Calculated properties

compound, symmetry, system, theory, enthalpy of formation [eV per atom], experiment
YGeO3, P21/m, no spin, r2SCAN, -2.77, -
triclinic Au2RuSe3, "P-1, #2", -, r²SCAN+rVV10, -0.22, -
tetragonal MgNi2H3, "I4/mmm, #139", -, r2SCAN, -0.19, -
monoclinic CaSiO2, "P2_1, #4", -, r2SCAN, -2.81, -
monoclinic Lu2NiO5, "C2/m, #12", -, r²SCAN+U, -2.74, -
hexagonal Y2Fe3Ir, "P6_3/mmc, #194", -, r2SCAN, -0.28, -
monoclinic GdGaO2, "P2_1, #4", -, r2SCAN, -2.73, -
monoclinic ZnGeC, "P2_1/c, #14", -, r2SCAN, 0.09, -
orthorhombic FePdSnGeS4, "Pca2_1, #29", -, r²SCAN+rVV10, -0.47, -
monoclinic Ni6Ir, "C2/m, #12", -, r2SCAN, 0.00, -
Y4O5, Pbca, -, r2SCAN, -3.53, -
tetragonal TaMo4C, "P4/nmm, #129", -, r2SCAN, -0.22, -
tetragonal Ti2Nb3Fe10Sn5, "I4/mmm, #139", -, r2SCAN, -0.07, -
monoclinic NbCuAu4As2, "C2/m, #12", nonmagnetic calculation, r²SCAN+rVV10, -0.16, -
cubic lanthanum trifluoride, "Fm-3m, #225", -, r2SCAN, -4.36, "LaF3 (P-3c1): formation enthalpy -1732 kJ/mol, or -4.488 eV/atom"
orthorhombic MnFe11B6, "Fmm2, #42", -, r2SCAN, -0.24, -
orthorhombic Mn8Si, "Cmcm, #63", -, r2SCAN, -0.09, -
orthorhombic In4B, "Cmmm, #65", -, r2SCAN, 0.06, -
monoclinic CoAl3O6, "Pc, #7", -, r2SCAN, -2.80, -
monoclinic Nb2RuTe6, "C2/m, #12", -, r²SCAN+rVV10, -0.44, -
tetragonal Hf2NbFe, "P4/nmm, #129", -, r2SCAN, 0.02, -
Ni2Mo3O8, P63mc, -, r²SCAN+U+rVV10, -1.68, -
tetragonal Cr3Ge, "P4/mmm, #123", -, r2SCAN, 0.02, -
Ba2Ag4O3, R-3m, -, r2SCAN, -1.13, -
monoclinic ordered ScSn0.5Ge0.5, "C2/m, #12", -, r2SCAN, -0.76, -
monoclinic Mo3N4, "C2/m, #12", -, r²SCAN+rVV10, -0.62, -
Y2CoVN4, P21, -, r2SCAN, -1.23, -
Sr2MnOS3, P1, -, r2SCAN, -2.01, -
monoclinic Gd3RuO6, "P2_1/c, #14", -, r2SCAN, -2.94, -
orthorhombic SrZr3CS5, "Pbam, #55", -, r2SCAN, -1.76, -
B20 CoSi, P213, -, r2SCAN, -0.48, formation enthalpy -24 kcal/mol (FeSi type)
monoclinic Ti2CO2, "C2/m, #12", -, r²SCAN+rVV10, -2.28, -